- t-Hf$_{0.5}$Zr$_{0.5}$O$_2$ (110) slab in vacuum (P42/nmc, 6 cation layers), orientation referred to a 3.6 × 3.6 × 5.2 Å cell, alternate Hf and Zr planes, 1 replacements of 3 O by 2 N on each surface per 26 Å² cell: HSE06 on r²SCAN+rVV10 geometries (remark: not checked against measurements; the bare film is only metastable; it may have no barrier to the lower form; only metastable) energy change from the bare film (per 3 O replaced by 2 N, taking up NH3 and giving off H2O, negative if favorable) 4.634 eV, change in ionisation energy from the bare film (from the bulk band edge, mean of both faces) -0.65 eV